Relaxed structures from a DFT study of these cases:
- (cyclopentadienyl)tris(dimethylamido)hafnium adsorbed on a full inhibitor layer of (dimethylamino)dimethyl(octyl)silane (bound by SiMe2(nOct)(NMe2) → SiC12H28N* + ½ H2; 1.3 per nm²) on bare Cu(111)
- the reaction HfCp(NMe2)3 → C11H22HfN3* + H* (by C-H scission; HfCp(NMe2)3 = (cyclopentadienyl)tris(dimethylamido)hafnium) at a full inhibitor layer of (dimethylamino)dimethyl(octyl)silane (bound by SiMe2(nOct)(NMe2) → SiC12H28N* + ½ H2; 1.3 per nm²) on bare Cu(111)
- the reaction HfCp(NMe2)3 → Hf(C5H5)(NMe2)2* + NMe2* (HfCp(NMe2)3 = (cyclopentadienyl)tris(dimethylamido)hafnium) at a full inhibitor layer of (dimethylamino)dimethyl(octyl)silane (bound by SiMe2(nOct)(NMe2) → SiC12H28N* + ½ H2; 1.3 per nm²) on bare Cu(111)
- the reaction [C12H28NSi]* + HfCp(NMe2)3 → NMe2* + [C12H28NSi]Hf(C5H5)(NMe2)2* (HfCp(NMe2)3 = (cyclopentadienyl)tris(dimethylamido)hafnium) at a full inhibitor layer of (dimethylamino)dimethyl(octyl)silane (bound by SiMe2(nOct)(NMe2) → SiC12H28N* + ½ H2; 1.3 per nm²) on bare Cu(111)
- (cyclopentadienyl)tris(dimethylamido)hafnium adsorbed on a full inhibitor layer of (dimethylamino)dimethyl(octyl)silane (bound by SiMe2(nOct)(NMe2) → SiC12H28N* + ½ H2; 1.3 per nm²), less one molecule per cell, on bare Cu(111)
- the reaction HfCp(NMe2)3 → C11H22HfN3* + H* (by C-H scission; HfCp(NMe2)3 = (cyclopentadienyl)tris(dimethylamido)hafnium) at a full inhibitor layer of (dimethylamino)dimethyl(octyl)silane (bound by SiMe2(nOct)(NMe2) → SiC12H28N* + ½ H2; 1.3 per nm²), less one molecule per cell, on bare Cu(111)

They can include metastable forms and reference structures, such as a clean host or a free molecule. Learned potentials proposed many of the starting structures, and made any amorphous part.

A slab (C35Cu108H79HfN5Si2), relaxed in r2SCAN+rVV10 with the first 54 atoms held:
230
Lattice="13.0813 0 0 -6.5407 11.3288 0 0 0 30" pbc="T T F"
Cu 2.907 0 6
Cu 7.267 0 6
Cu 11.628 0 6
Cu 0.727 1.259 6
Cu 5.087 1.259 6
Cu 9.448 1.259 6
Cu -1.454 2.518 6
Cu 2.907 2.518 6
Cu 7.267 2.518 6
Cu 0.727 3.776 6
Cu 5.087 3.776 6
Cu 9.448 3.776 6
Cu -1.454 5.035 6
Cu 2.907 5.035 6
Cu 7.267 5.035 6
Cu -3.634 6.294 6
Cu 0.727 6.294 6
Cu 5.087 6.294 6
Cu -1.454 7.553 6
Cu 2.907 7.553 6
Cu 7.267 7.553 6
Cu -3.634 8.811 6
Cu 0.727 8.811 6
Cu 5.087 8.811 6
Cu -5.814 10.07 6
Cu -1.453 10.07 6
Cu 2.907 10.07 6
Cu 1.454 0 8.056
Cu 5.814 0 8.056
Cu 10.174 0 8.056
Cu -0.727 1.259 8.056
Cu 3.634 1.259 8.056
Cu 7.994 1.259 8.056
Cu 1.454 2.518 8.056
Cu 5.814 2.518 8.056
Cu 10.174 2.518 8.056
Cu -0.727 3.776 8.056
Cu 3.634 3.776 8.056
Cu 7.994 3.776 8.056
Cu -2.907 5.035 8.056
Cu 1.454 5.035 8.056
Cu 5.814 5.035 8.056
Cu -0.727 6.294 8.056
Cu 3.634 6.294 8.056
Cu 7.994 6.294 8.056
Cu -2.907 7.553 8.056
Cu 1.454 7.553 8.056
Cu 5.814 7.553 8.056
Cu -5.087 8.811 8.056
Cu -0.727 8.811 8.056
Cu 3.634 8.811 8.056
Cu -2.907 10.07 8.056
Cu 1.454 10.07 8.056
Cu 5.814 10.07 8.056
Cu 2.172 1.241 10.065
Cu 6.561 1.218 10.12
Cu 10.897 1.247 10.077
Cu 0.007 2.522 10.108
Cu 4.37 2.515 10.066
Cu 8.715 2.507 10.085
Cu 2.184 3.778 10.119
Cu 6.525 3.769 10.079
Cu 10.894 3.764 10.085
Cu 0 5.006 10.103
Cu 8.709 5.027 10.092
Cu -2.183 6.288 10.075
Cu 2.176 6.255 10.114
Cu 6.514 6.275 10.116
Cu 4.367 7.524 10.11
Cu 8.698 7.532 10.107
Cu -0.001 7.562 10.098
Cu -2.179 8.819 10.122
Cu 2.173 8.798 10.092
Cu 6.534 8.785 10.094
Cu -4.37 10.048 10.076
Cu -0.017 10.063 10.139
Cu 4.332 10.052 10.104
Cu -2.175 11.305 10.113
Cu 2.167 11.313 10.1
Cu 6.527 11.309 10.068
Cu 4.332 5.059 10.245
Cu 2.957 2.422 12.032
Cu 0.709 1.207 12.081
Cu 5.112 1.24 12.099
Cu 9.463 1.275 12.101
Cu 7.272 2.494 12.115
Cu 11.619 2.501 12.115
Cu 5.101 3.737 12.137
Cu 9.449 3.765 12.13
Cu -1.474 5.018 12.107
Cu 7.28 4.973 12.102
Cu 0.682 6.317 12.079
Cu 9.458 6.268 12.12
Cu -1.476 7.535 12.118
Cu 2.915 7.496 12.09
Cu -3.662 8.783 12.121
Cu 5.057 8.824 12.104
Cu 7.256 10.055 12.108
Cu -3.666 11.284 12.095
Cu 5.077 11.323 12.106
Cu 0.725 3.715 12.195
Cu 7.251 7.538 12.157
Cu 0.723 8.784 12.157
Cu 2.913 10.063 12.161
Cu -1.5 10.075 12.275
Cu 0.755 11.287 12.252
Cu 2.86 4.992 12.387
Cu 5.123 6.316 12.402
N 1.694 4.107 13.916
C 1.349 10.139 13.936
H 7.282 7.311 14.047
H 3.097 2.531 14.11
C 6.306 6.755 14.106
H 1.18 9.048 14.096
H 2.383 10.304 14.29
H 0.433 5.733 14.424
H 6.645 5.744 14.383
H 6.82 10.18 14.471
H 8.805 1.687 14.564
H 6.353 1.938 14.631
C 2.21 2.939 14.619
H 10.117 3.811 14.573
H -0.203 1.065 14.711
H 1.476 2.127 14.711
H 3.06 7.301 14.655
H -2.703 8.652 14.74
H 4.502 9.469 14.688
H -3.466 10.951 14.736
C 0.761 4.763 14.821
H 4.051 5.159 14.758
N -1.449 10.346 14.779
H 4.24 0.937 14.917
H -0.99 8.28 14.888
H -0.145 4.159 15.001
H 7.777 3.932 15.148
H 11.305 0.525 15.207
C -1.767 8.982 15.208
Si 0.202 10.868 15.196
C -2.52 11.241 15.214
C 6.859 1.4 15.445
C 6.308 10.354 15.431
C 12.367 0.482 15.485
C 8.31 1.887 15.528
H 2.525 3.192 15.647
C 9.865 3.896 15.64
C 5.165 9.34 15.556
H -2.035 5.696 15.677
H 9.324 5.983 15.662
Si 5.703 7.554 15.652
C 8.442 3.379 15.828
H 1.239 4.92 15.801
C 4.311 5.212 15.823
C 2.996 7.246 15.753
H 5.311 4.803 15.962
H 2.128 6.633 15.992
C -2.984 5.335 16.096
H 10.566 3.232 16.161
H 2.859 8.246 16.158
H 7.067 10.193 16.207
H 8.874 1.321 16.283
N 4.24 6.623 16.315
H -1.881 8.922 16.299
H -2.665 11.207 16.309
H 6.324 1.653 16.374
H 3.591 4.588 16.364
H 4.558 9.577 16.44
H 7.921 7.984 16.456
C -0.517 1.149 16.841
H -0.88 2.181 16.787
H 8.091 3.566 16.852
C 7.076 7.471 16.926
H 0.62 9.035 16.862
C 0.617 10.127 16.891
H 0.557 1.214 17.064
H 7.418 6.459 17.147
H 1.611 10.453 17.215
H 0.137 5.861 17.261
H 10.851 0.149 17.65
C -2.951 5.489 17.615
H -3.411 7.591 17.645
H 0.721 3.621 17.736
H -0.1 10.438 17.659
H -1.71 7.236 17.767
H 6.453 4.653 17.874
H 6.874 7.994 17.865
C 11.866 0.411 17.977
H -2.168 4.833 18.019
H 1.007 7.203 18.025
H 9.191 5.124 18.053
C -2.696 6.907 18.108
H 5.844 10.791 18.147
C 0.697 6.164 18.155
H 10.577 2.738 18.358
N 1.838 5.28 18.384
H 4.413 3.04 18.476
Hf 3.658 6.16 18.472
C 1.343 3.932 18.584
H 4.95 8.652 18.598
H 2.153 3.211 18.681
C 5.779 4.776 18.706
C 4.708 3.917 19.033
H 0.002 6.123 19.004
H 3.769 9.873 19.042
C 11.765 1.2 19.282
H 9.653 1.564 19.26
C 10.576 2.156 19.284
N 3.131 7.891 19.349
C 4.172 8.897 19.333
H -0.386 1.761 19.444
H 0.715 3.874 19.486
C -2.787 7.027 19.623
C 5.828 5.806 19.675
H 6.534 6.623 19.695
H -3.788 6.759 19.975
H -2.573 8.043 19.964
H 1.57 9.136 20.017
H 11.671 0.518 20.136
H -2.085 6.351 20.119
C 4.088 4.419 20.204
C 2.099 8.218 20.308
H 4.66 9.01 20.315
H 1.368 7.414 20.384
C 10.555 3.097 20.479
H -1.636 3.732 20.489
H 9.683 3.754 20.46
C 4.786 5.583 20.606
H 3.228 3.993 20.699
H 2.527 8.386 21.307
H 10.538 2.54 21.42
H 4.552 6.204 21.458

A slab (C35Cu108H79HfN5Si2), relaxed in r2SCAN+rVV10 with the first 54 atoms held:
230
Lattice="13.0813 0 0 -6.5407 11.3288 0 0 0 30" pbc="T T F"
Cu 2.907 0 6
Cu 7.267 0 6
Cu 11.628 0 6
Cu 0.727 1.259 6
Cu 5.087 1.259 6
Cu 9.448 1.259 6
Cu -1.454 2.518 6
Cu 2.907 2.518 6
Cu 7.267 2.518 6
Cu 0.727 3.776 6
Cu 5.087 3.776 6
Cu 9.448 3.776 6
Cu -1.454 5.035 6
Cu 2.907 5.035 6
Cu 7.267 5.035 6
Cu -3.634 6.294 6
Cu 0.727 6.294 6
Cu 5.087 6.294 6
Cu -1.454 7.553 6
Cu 2.907 7.553 6
Cu 7.267 7.553 6
Cu -3.634 8.811 6
Cu 0.727 8.811 6
Cu 5.087 8.811 6
Cu -5.814 10.07 6
Cu -1.453 10.07 6
Cu 2.907 10.07 6
Cu 1.454 0 8.056
Cu 5.814 0 8.056
Cu 10.174 0 8.056
Cu -0.727 1.259 8.056
Cu 3.634 1.259 8.056
Cu 7.994 1.259 8.056
Cu 1.454 2.518 8.056
Cu 5.814 2.518 8.056
Cu 10.174 2.518 8.056
Cu -0.727 3.776 8.056
Cu 3.634 3.776 8.056
Cu 7.994 3.776 8.056
Cu -2.907 5.035 8.056
Cu 1.454 5.035 8.056
Cu 5.814 5.035 8.056
Cu -0.727 6.294 8.056
Cu 3.634 6.294 8.056
Cu 7.994 6.294 8.056
Cu -2.907 7.553 8.056
Cu 1.454 7.553 8.056
Cu 5.814 7.553 8.056
Cu -5.087 8.811 8.056
Cu -0.727 8.811 8.056
Cu 3.634 8.811 8.056
Cu -2.907 10.07 8.056
Cu 1.454 10.07 8.056
Cu 5.814 10.07 8.056
Cu 2.162 1.237 10.072
Cu 6.554 1.213 10.134
Cu 10.9 1.242 10.086
Cu 0.007 2.526 10.131
Cu 4.364 2.498 10.074
Cu 8.709 2.496 10.088
Cu 2.167 3.767 10.127
Cu 6.53 3.759 10.076
Cu 10.892 3.75 10.088
Cu -0.005 5.001 10.103
Cu 4.325 5.01 10.126
Cu 8.709 5.015 10.092
Cu -2.199 6.276 10.087
Cu 2.176 6.259 10.099
Cu 6.547 6.291 10.128
Cu 4.364 7.533 10.076
Cu 8.698 7.528 10.109
Cu -0.005 7.564 10.084
Cu -2.201 8.797 10.089
Cu 2.17 8.8 10.09
Cu 6.55 8.763 10.133
Cu -4.379 10.044 10.085
Cu 4.337 10.05 10.11
Cu -0.009 10.065 10.1
Cu -2.187 11.316 10.086
Cu 2.169 11.308 10.104
Cu 6.525 11.305 10.076
Cu 0.669 6.337 12.049
Cu 0.716 1.225 12.108
Cu 5.1 1.219 12.129
Cu 9.464 1.264 12.104
Cu 2.943 2.422 12.053
Cu 7.264 2.484 12.134
Cu 11.625 2.498 12.132
Cu 5.095 3.732 12.115
Cu 9.433 3.745 12.125
Cu -1.488 5.014 12.107
Cu 7.247 4.973 12.11
Cu 9.436 6.247 12.125
Cu 5.075 6.263 12.107
Cu -1.487 7.537 12.102
Cu 2.923 7.523 12.072
Cu -3.655 8.796 12.113
Cu 0.703 8.803 12.144
Cu 5.077 8.786 12.119
Cu -1.503 10.055 12.112
Cu 7.245 10.062 12.108
Cu -3.659 11.293 12.113
Cu 5.081 11.313 12.123
Cu 2.921 10.058 12.169
Cu 0.711 3.752 12.277
Cu 2.901 5.02 12.262
Cu 0.746 11.281 12.265
Cu 7.266 7.512 12.378
N 1.794 4.45 13.845
C 1.382 10.071 13.9
H 2.814 2.614 14.141
H 0.643 6.218 14.15
H 1.042 9.023 14.087
C 8.167 7.383 14.213
H 2.455 10.037 14.188
H 4.99 6.7 14.321
H -4.1 8.129 14.284
H 8.677 6.418 14.357
H -5.515 10.453 14.383
H 9.621 3.605 14.625
H 6.595 5.028 14.589
C 2.414 3.463 14.712
C 1.17 5.436 14.717
H 0.33 1.249 14.775
H 7.637 2.028 14.758
H 5.491 9.336 14.841
H -2.846 9.798 14.864
H 3.613 0.787 14.978
H 11.251 3.125 15
H -1.332 8.911 15.006
H 9.859 1 15.139
H -1.927 5.522 15.08
N -1.164 11.012 15.124
H 5.069 1.761 15.184
H 3.258 3.889 15.28
Si 0.568 10.977 15.31
H 1.69 3.06 15.436
C 10.35 3.567 15.449
H 0.428 4.957 15.372
H 1.908 5.946 15.36
C 4.772 6.609 15.397
C -1.88 9.78 15.384
C -5.903 10.538 15.412
H 11.997 0.516 15.484
C 4.581 0.833 15.493
H 4.093 5.767 15.534
C 0.003 0.592 15.592
C 7.791 1.371 15.626
C 6.569 5.063 15.688
H 4.288 7.532 15.71
Si 7.211 7.767 15.734
C 6.23 9.354 15.654
C -2.429 4.99 15.9
C 9.275 1.318 16.013
H 5.908 4.248 16.012
H 7.575 4.884 16.066
H 9.712 5.537 16.053
H -5.02 10.476 16.06
N 6.038 6.378 16.159
H 7.214 1.804 16.457
C 9.843 2.639 16.544
H -2.069 9.628 16.462
H 4.376 0.875 16.58
H 5.677 9.497 16.59
H 9.42 0.545 16.776
H -0.277 6.749 16.774
H 0.457 8.984 16.808
C 0.354 1.252 16.921
H -0.053 2.269 16.932
C 0.946 9.96 16.862
H 1.446 1.358 16.982
H -4.053 8.783 16.998
H 2.019 9.78 16.954
H 9.067 3.14 17.138
H -0.742 4.433 17.133
H 10.663 2.431 17.241
C -1.605 5.109 17.178
H -1.907 7.242 17.152
C 8.323 7.983 17.235
H 3.054 3.104 17.282
C -1.122 6.533 17.438
H 8.922 7.111 17.491
H 3.514 7.732 17.567
H 4.766 3.037 17.673
H 1.755 5.062 17.684
H 0.606 10.454 17.779
C 3.803 3.413 18.019
H -2.196 4.763 18.037
H 4.135 9.327 17.995
H 11.863 0.427 18.143
H 8.607 5.166 18.11
H 7.757 8.299 18.117
H 6.793 10.793 18.103
C -0.121 0.494 18.156
N 3.799 4.861 18.177
Hf 5.508 5.948 18.343
H 6.906 3.127 18.369
C 3.862 8.346 18.404
C 2.448 5.282 18.509
H 2.389 6.347 18.723
C 7.824 5.095 18.848
H 0.157 3.196 18.934
C -0.73 6.772 18.89
H 3.554 2.907 18.965
C 6.93 4.006 18.996
H -0.287 7.761 19.034
N 4.988 7.736 19.104
H 3.004 8.489 19.074
H -0.011 6.026 19.234
H 2.082 4.744 19.396
C 0.342 1.117 19.471
H 1.44 1.142 19.485
H -1.606 6.699 19.541
H -1.284 2.514 19.652
C -0.19 2.523 19.723
H 5.669 9.6 19.799
C 7.545 6.03 19.868
H 8.057 6.967 20.015
C 6.089 4.276 20.099
C 5.408 8.606 20.184
H 0.045 0.474 20.309
H 5.29 3.647 20.458
C 6.465 5.53 20.633
H 6.276 8.207 20.703
H 4.6 8.744 20.915
C 0.236 3.073 21.077
H 1.327 3.099 21.162
H -0.134 4.088 21.236
H 5.997 6.02 21.473
H -0.138 2.449 21.893

A slab (C24Cu108H56N2Si2), relaxed in r2SCAN+rVV10 with the first 54 atoms held:
192
Lattice="13.0813 0 0 -6.5407 11.3288 0 0 0 27.5" pbc="T T F"
Cu 2.907 0 6
Cu 7.267 0 6
Cu 11.628 0 6
Cu 0.727 1.259 6
Cu 5.087 1.259 6
Cu 9.448 1.259 6
Cu -1.454 2.518 6
Cu 2.907 2.518 6
Cu 7.267 2.518 6
Cu 0.727 3.776 6
Cu 5.087 3.776 6
Cu 9.448 3.776 6
Cu -1.454 5.035 6
Cu 2.907 5.035 6
Cu 7.267 5.035 6
Cu -3.634 6.294 6
Cu 0.727 6.294 6
Cu 5.087 6.294 6
Cu -1.454 7.553 6
Cu 2.907 7.553 6
Cu 7.267 7.553 6
Cu -3.634 8.811 6
Cu 0.727 8.811 6
Cu 5.087 8.811 6
Cu -5.814 10.07 6
Cu -1.453 10.07 6
Cu 2.907 10.07 6
Cu 1.454 0 8.055
Cu 5.814 0 8.055
Cu 10.174 0 8.055
Cu -0.727 1.259 8.055
Cu 3.634 1.259 8.055
Cu 7.994 1.259 8.055
Cu 1.454 2.518 8.055
Cu 5.814 2.518 8.055
Cu 10.174 2.518 8.055
Cu -0.727 3.776 8.055
Cu 3.634 3.776 8.055
Cu 7.994 3.776 8.055
Cu -2.907 5.035 8.055
Cu 1.454 5.035 8.055
Cu 5.814 5.035 8.055
Cu -0.727 6.294 8.055
Cu 3.634 6.294 8.055
Cu 7.994 6.294 8.055
Cu -2.907 7.553 8.055
Cu 1.454 7.553 8.055
Cu 5.814 7.553 8.055
Cu -5.087 8.811 8.055
Cu -0.727 8.811 8.055
Cu 3.634 8.811 8.055
Cu -2.907 10.07 8.055
Cu 1.454 10.07 8.055
Cu 5.814 10.07 8.055
Cu 4.367 0.009 10.111
Cu 2.17 1.257 10.08
Cu 10.895 1.251 10.086
Cu -0.006 2.516 10.091
Cu 4.372 2.477 10.142
Cu 8.708 2.501 10.081
Cu 2.18 3.766 10.092
Cu 6.529 3.762 10.085
Cu 10.894 3.764 10.089
Cu -0.003 5.03 10.088
Cu 4.356 5.019 10.093
Cu 8.708 5.03 10.101
Cu -2.204 6.282 10.098
Cu 2.177 6.28 10.093
Cu 6.541 6.301 10.136
Cu 4.356 7.538 10.091
Cu 8.701 7.538 10.097
Cu 0.007 7.561 10.112
Cu -2.206 8.789 10.09
Cu 2.171 8.804 10.109
Cu 6.542 8.782 10.12
Cu -4.366 10.047 10.091
Cu 0.002 10.059 10.091
Cu 4.342 10.06 10.101
Cu 2.164 11.315 10.098
Cu 6.534 11.32 10.082
Cu 6.527 1.216 10.173
Cu 2.875 0.003 12.075
Cu 0.713 1.268 12.121
Cu 9.458 1.261 12.095
Cu 2.887 2.508 12.125
Cu 7.274 2.511 12.114
Cu 11.628 2.508 12.12
Cu 0.718 3.775 12.137
Cu 5.077 3.763 12.125
Cu 9.438 3.764 12.107
Cu -1.456 5.027 12.109
Cu 2.895 5.014 12.132
Cu 7.239 4.991 12.125
Cu 0.728 6.283 12.135
Cu 5.072 6.28 12.136
Cu -1.441 7.523 12.102
Cu 2.905 7.523 12.119
Cu 5.072 8.794 12.123
Cu -1.498 10.028 12.053
Cu 7.234 10.093 12.094
Cu 5.073 11.324 12.121
Cu 9.424 6.27 12.151
Cu -3.661 8.79 12.15
Cu 0.716 8.804 12.194
Cu 2.926 10.051 12.156
Cu 0.754 11.276 12.22
Cu 7.273 7.542 12.3
Cu 5.1 1.219 12.355
C 8.583 7.637 13.917
C 1.001 10.301 14.003
H -3.783 8.473 14.107
H 9.184 6.739 14.172
H 0.51 9.342 14.256
H -5.31 10.491 14.26
H 4.797 5.883 14.449
H 2.042 10.191 14.35
H 3.203 0.251 14.459
H 11.171 2.985 14.477
N 5.209 0.882 14.575
H 7.937 2.368 14.568
H 9.58 3.705 14.566
H -2.09 5.52 14.566
H -2.165 10.256 14.583
H 0.592 1.284 14.712
H 6.996 4.593 14.695
H 5.667 9.354 14.689
H 3.849 2.472 14.834
H 5.546 2.956 14.839
H -0.193 6.801 14.876
C -2.402 11.266 14.935
H 0.05 4.305 15.033
Si 6.813 0.249 15.15
H 9.89 0.905 15.055
H 2.075 5.803 15.126
C 4.852 2.186 15.169
C 10.495 3.533 15.154
H 12.214 0.56 15.348
C -5.716 10.543 15.287
C 5.04 6.35 15.429
H 4.605 7.35 15.426
Si 7.463 7.776 15.441
C 0.219 0.606 15.495
C 7.926 1.723 15.458
C -1.968 4.89 15.463
C 6.438 9.342 15.472
C 7.062 5.087 15.685
N 6.458 6.394 15.674
C -0.482 4.892 15.797
C 0.091 6.305 15.817
C 9.36 1.391 15.887
H 1.985 7.365 15.942
H -4.843 10.444 15.945
H 8.12 5.139 15.951
C 1.604 6.34 15.957
H -2.563 11.235 16.021
H 4.532 5.753 16.197
H 4.848 2.144 16.269
H 7.45 2.311 16.253
C 10.155 2.628 16.328
H -2.532 5.391 16.26
H 6.563 4.435 16.414
H 5.912 9.394 16.434
H -0.379 6.882 16.623
H 9.344 0.664 16.707
H -3.6 8.548 16.726
H -0.611 9.831 16.72
H 11.073 2.314 16.834
H -0.293 4.398 16.758
C -0.036 10.755 16.814
C 0.543 1.217 16.854
H 0.173 2.245 16.873
H 1.932 5.871 16.888
C -4.434 7.864 16.905
H 1.635 1.289 16.959
H 9.567 3.185 17.071
H 9.079 6.887 17.132
H 0.926 10.49 17.261
H 5.985 0.08 17.52
H 8.116 8.201 17.8
H 11.975 0.335 17.919
C -0.019 0.439 18.039
H -6.154 10.751 18.027
H -0.009 3.145 18.86
C 0.282 1.075 19.395
H 11.629 2.344 19.441
H 1.369 1.176 19.513
C -0.373 2.436 19.609
H -0.048 0.398 20.191
C -0.112 2.996 21
H -0.578 3.974 21.134
H 0.96 3.112 21.179
H -0.504 2.329 21.772

A slab (C23Cu108H51HfN4Si), relaxed in r2SCAN+rVV10 with the first 54 atoms held:
188
Lattice="13.0813 0 0 -6.5407 11.3288 0 0 0 27.5" pbc="T T F"
Cu 2.907 0 6
Cu 7.267 0 6
Cu 11.628 0 6
Cu 0.727 1.259 6
Cu 5.087 1.259 6
Cu 9.448 1.259 6
Cu -1.454 2.518 6
Cu 2.907 2.518 6
Cu 7.267 2.518 6
Cu 0.727 3.776 6
Cu 5.087 3.776 6
Cu 9.448 3.776 6
Cu -1.454 5.035 6
Cu 2.907 5.035 6
Cu 7.267 5.035 6
Cu -3.634 6.294 6
Cu 0.727 6.294 6
Cu 5.087 6.294 6
Cu -1.454 7.553 6
Cu 2.907 7.553 6
Cu 7.267 7.553 6
Cu -3.634 8.811 6
Cu 0.727 8.811 6
Cu 5.087 8.811 6
Cu -5.814 10.07 6
Cu -1.453 10.07 6
Cu 2.907 10.07 6
Cu 1.454 0 8.055
Cu 5.814 0 8.055
Cu 10.174 0 8.055
Cu -0.727 1.259 8.055
Cu 3.634 1.259 8.055
Cu 7.994 1.259 8.055
Cu 1.454 2.518 8.055
Cu 5.814 2.518 8.055
Cu 10.174 2.518 8.055
Cu -0.727 3.776 8.055
Cu 3.634 3.776 8.055
Cu 7.994 3.776 8.055
Cu -2.907 5.035 8.055
Cu 1.454 5.035 8.055
Cu 5.814 5.035 8.055
Cu -0.727 6.294 8.055
Cu 3.634 6.294 8.055
Cu 7.994 6.294 8.055
Cu -2.907 7.553 8.055
Cu 1.454 7.553 8.055
Cu 5.814 7.553 8.055
Cu -5.087 8.811 8.055
Cu -0.727 8.811 8.055
Cu 3.634 8.811 8.055
Cu -2.907 10.07 8.055
Cu 1.454 10.07 8.055
Cu 5.814 10.07 8.055
Cu 2.167 1.243 10.081
Cu 6.534 1.247 10.086
Cu 10.895 1.253 10.099
Cu -0.005 2.509 10.089
Cu 4.348 2.504 10.078
Cu 8.717 2.509 10.094
Cu 2.186 3.788 10.139
Cu 6.536 3.775 10.09
Cu 10.891 3.771 10.096
Cu -0.009 5.023 10.094
Cu 4.338 5.038 10.145
Cu 8.695 5.029 10.125
Cu -2.187 6.282 10.1
Cu 2.186 6.261 10.14
Cu 6.527 6.28 10.092
Cu -0.003 7.541 10.095
Cu 4.364 7.523 10.12
Cu 8.712 7.535 10.103
Cu -2.185 8.795 10.099
Cu 2.173 8.798 10.087
Cu 6.532 8.796 10.09
Cu -4.365 10.056 10.086
Cu -0.01 10.059 10.105
Cu 4.35 10.062 10.09
Cu -2.187 11.308 10.093
Cu 2.17 11.323 10.096
Cu 6.53 11.319 10.093
Cu 0.714 1.245 12.126
Cu 5.077 1.222 12.113
Cu 9.44 1.247 12.138
Cu 2.887 2.466 12.099
Cu 7.266 2.489 12.119
Cu 11.614 2.512 12.134
Cu 5.079 3.7 12.073
Cu 0.695 3.752 12.123
Cu 9.434 3.763 12.137
Cu -1.465 5.018 12.145
Cu 0.698 6.281 12.123
Cu 9.449 6.276 12.142
Cu -1.462 7.542 12.144
Cu 2.891 7.554 12.111
Cu 7.269 7.562 12.117
Cu -3.64 8.8 12.133
Cu 0.717 8.794 12.132
Cu 5.077 8.831 12.107
Cu 2.891 10.066 12.12
Cu 7.266 10.062 12.119
Cu -3.646 11.305 12.121
Cu 0.716 11.314 12.13
Cu 5.08 11.327 12.132
Cu 7.238 5.019 12.179
Cu 5.11 6.288 12.21
Cu -1.475 10.047 12.153
Cu 2.902 5.01 12.357
C 5.938 5.918 14.021
H 6.466 4.98 14.251
H 12.017 0.009 14.394
H 6.791 0.37 14.443
H 9.424 6.17 14.37
H 6.593 6.724 14.382
H 5.363 8.87 14.425
H 0.99 9.441 14.396
H 2.678 2.827 14.506
H 3.077 7.981 14.471
H 9.595 1.345 14.577
H 4.406 3.205 14.631
N 3.12 4.897 14.564
H -4.876 9.597 14.744
H 3.239 0.403 14.819
H 1.053 4.545 14.807
H 1.506 6.252 14.794
H 7.476 2.887 14.885
H -1.277 5.891 14.896
C 3.408 3.505 14.966
H 9.873 3.696 15.061
C 1.809 5.263 15.14
Si 4.445 5.999 15.124
H 3.381 10.346 15.078
H 8.508 7.462 15.163
C -3.801 6.714 15.335
C 3.755 7.729 15.303
C 6.324 0.197 15.437
H -1.169 2.135 15.395
C 4.832 8.811 15.393
C 0.563 9.302 15.413
H 5.466 0.867 15.51
H 0.311 8.242 15.505
C 5.252 11.317 15.477
C 9.833 1.628 15.619
C -4.454 10.026 15.644
N -0.589 10.15 15.612
C 4.261 10.187 15.714
C -3.63 11.17 15.685
C 9.414 3.071 15.839
C 7.905 3.251 15.828
N -2.576 7.304 15.796
C 11.306 1.373 15.904
H 7.622 4.298 15.941
C -1.555 6.275 15.896
H 8.897 5.963 16.043
H 6.208 11.094 15.962
H 3.345 3.383 16.055
H 5.6 8.547 16.132
H 1.369 9.529 16.129
H 7.072 0.505 16.182
H 9.222 0.971 16.249
H 1.834 5.252 16.239
H 3.134 7.746 16.209
H -0.656 6.656 16.386
H -1.913 5.417 16.483
Hf -2.195 9.216 16.47
H 7.437 2.691 16.642
H 9.818 3.426 16.796
H 3.898 10.197 16.751
H 5.406 4.476 16.883
C 4.919 5.452 16.861
C 3.259 0.082 17.036
H 11.479 1.511 16.978
C -4.62 9.556 16.971
H 5.626 6.176 17.276
H 7.897 8.685 17.273
H 3.903 0.87 17.4
H 4.056 5.42 17.532
C -3.898 10.415 17.833
N -1.256 8.686 18.208
H 0.228 10.168 18.187
H -2.637 7.152 18.596
C -0.218 9.443 18.871
H -3.816 10.319 18.906
C -1.856 7.723 19.107
H 0.584 8.784 19.238
H -1.11 7.005 19.48
H -0.601 9.995 19.746
H -2.309 8.202 19.99
